Simulation summary

Q: What does r2SCAN meta-GGA give for SrAu2Ge2 (space group P4/nmm, No. 129)?
A: The formation energy is -0.51 eV atom⁻¹.

Q: What does r2SCAN meta-GGA give for Au2B2Se3S (space group C2)?
A: The formation energy is -0.01 eV atom⁻¹.

Q: What does r2SCAN+U give for MgZnNiMnTi4O12 (space group P1)?
A: The formation energy is -2.81 eV atom⁻¹.

Q: What does r2SCAN meta-GGA give for RbLiCd3O4 (space group Cm, No. 8)?
A: The formation energy is -1.38 eV atom⁻¹.

Task: estimate the r2SCAN meta-GGA result for MgWRh6 (space group P4/mmm, No. 123).
Answer: formation energy -0.30 eV atom⁻¹

Q: What does r2SCAN meta-GGA give for Zr9Ni11 (space group I4/m, No. 87)?
A: The formation energy is -0.36 eV atom⁻¹.

Q: What does r2SCAN meta-GGA give for MgZr2C (space group R-3m, No. 166)?
A: The formation energy is -0.56 eV atom⁻¹.

Q: What does r2SCAN meta-GGA give for MoZn3 (space group P63/mmc, No. 194)?
A: The formation energy is -0.02 eV atom⁻¹.

Q: What does r2SCAN meta-GGA give for CaYAlO4 (space group I4mm)?
A: The formation energy is -3.50 eV atom⁻¹.

Q: What does r2SCAN meta-GGA give for CsLiMo3O10 (space group Pnma)?
A: The formation energy is -2.21 eV atom⁻¹.

Q: What does r2SCAN meta-GGA give for MgMn6Ge6 (space group Immm, No. 71)?
A: The formation energy is -0.13 eV atom⁻¹.

Q: What does r2SCAN meta-GGA give for BaSr2PbF8 (space group I4/mmm, No. 139)?
A: The formation energy is -3.80 eV atom⁻¹.

Q: What does r2SCAN+U+rVV10 give for KCaCrCl6 (space group P-31c)?
A: The formation energy is -2.03 eV atom⁻¹.

Q: What does r2SCAN meta-GGA give for SrPt4In6 (space group I-42m, No. 121)?
A: The formation energy is -0.69 eV atom⁻¹.

Q: What does r2SCAN meta-GGA give for IrAuB (space group Fddd)?
A: The formation energy is -0.09 eV atom⁻¹.

Q: What does r2SCAN+U give for Sr3LaCo2Ta2O12 (space group Pm, No. 6)?
A: The formation energy is -2.98 eV atom⁻¹.

Task: estimate the r2SCAN+U result for UW3O11 (space group Pmma, No. 51).
Answer: formation energy -2.46 eV atom⁻¹

Task: estimate the r2SCAN+rVV10 result for CsAgH2Cl4 (space group I222, No. 23).
Answer: formation energy -1.06 eV atom⁻¹

Task: estimate the r2SCAN meta-GGA result for Eu(CH3ON)2(HCO2)3 (space group C2, No. 5).
Answer: formation energy -0.99 eV atom⁻¹

Q: What does r2SCAN meta-GGA give for CsK(NO3)2 (space group C2/c)?
A: The formation energy is -1.05 eV atom⁻¹.

Q: What does r2SCAN meta-GGA give for CoNi3 (space group I4/mmm, No. 139)?
A: The formation energy is 0.01 eV atom⁻¹.

Q: What does r2SCAN meta-GGA give for Ca4AgZn3 (space group Pmm2, No. 25)?
A: The formation energy is -0.26 eV atom⁻¹.

Q: What does r2SCAN+U give for CaMn3Ga4O12 (space group Im-3, No. 204)?
A: The formation energy is -2.14 eV atom⁻¹.

Q: What does r2SCAN meta-GGA give for NaBe2InF8 (space group C2/m, No. 12)?
A: The formation energy is -3.17 eV atom⁻¹.

Q: What does r2SCAN+rVV10 give for C4H10ClNO2 (space group P21/c, No. 14)?
A: The formation energy is -0.49 eV atom⁻¹.

Task: estimate the r2SCAN+U result for NiPdF6 (space group Fm-3m, No. 225).
Answer: formation energy -1.71 eV atom⁻¹

Q: What does r2SCAN meta-GGA give for AgZn6Al (space group P4/mmm)?
A: The formation energy is 0.02 eV atom⁻¹.

Q: What does r2SCAN+rVV10 give for C12H8Cl2O9Pb2S2 (space group P-1, No. 2)?
A: The formation energy is -0.59 eV atom⁻¹.

Q: What does r2SCAN meta-GGA give for Sr3Pd2Al3 (space group Pnma, No. 62)?
A: The formation energy is -0.49 eV atom⁻¹.

Q: What does r2SCAN+rVV10 give for C8H15ClFNO4 (space group P-1, No. 2)?
A: The formation energy is -0.52 eV atom⁻¹.

Task: estimate the r2SCAN meta-GGA result for Ti2RhPdAl2 (space group P-6m2, No. 187).
Answer: formation energy -0.77 eV atom⁻¹

Task: estimate the r2SCAN+rVV10 result for Pd3IrTe8 (space group C2/m, No. 12).
Answer: formation energy -0.35 eV atom⁻¹